First-principles data

1. α-cristobalite SiO2(101) with 4.9 single silanols per nm², reaction O-WF5* + glycol → O-WF4(OCH2CH2OH)* + HF (co-reactant's ligand exchange; following O-H* + WF6 → O-WF5* + HF; the grafted W is bonded to one O of the surface), 1.63 nm² cell: transition-state theory on HSE06-D3(BJ)//r²SCAN+rVV10 with a ωB97M-V cluster correction (remark: r2SCAN+rVV10 missed its lab check on barriers) common logarithm of the reaction rate in s⁻¹ per open site under 1 Torr of reactant gas at 200 °C -0.3, common logarithm of the reaction rate in s⁻¹ per open site under 1 Torr of reactant gas at 300 °C -0.7, common logarithm of the reaction rate in s⁻¹ per open site under 1 Torr of reactant gas at 400 °C -0.9, log10 surface reaction rate constant (s⁻¹, from the adsorbed state, 100 °C) -0.6, log10 surface reaction rate constant (s⁻¹, from the adsorbed state, 200 °C) 1.7, log10 surface reaction rate constant (s⁻¹, from the adsorbed state, 300 °C) 3.2
2. Si(111) with a monolayer of H (one on each outermost Si atom), etch step (*Si)3SiH + NF2(g) → (*Si)3Si• + NHF2(g) (NF2• taking H), 1.15 nm² supercell: transition-state theory on RPBE//r²SCAN+rVV10 (remark: r2SCAN+rVV10 missed its lab check on barriers; semilocal DFT tends to lower or remove radicals' barriers) log10 of the elementary-step rate per free surface site in s⁻¹ from the gas at p = 1 Torr and T = 25 °C -6.2, log10 of the elementary-step rate per free surface site in s⁻¹ from the gas at p = 1 Torr and T = 250 °C -2.4, log10 of the elementary-step rate per free surface site in s⁻¹ from the gas at p = 1 Torr and T = 600 °C -0.2